DFT results

| crystal | case | functional | remark | activation barrier from the adsorbed reactant [eV] |
|---|---|---|---|---|
| reaction Ru(CH2CHCHCH)(PhEt)* → Ru(PhEt)* + CH2CHCHCH* on Ru(0001) | PhEt: ethylbenzene | rev-vdW-DF2 | this method missed its lab check | 0.17 |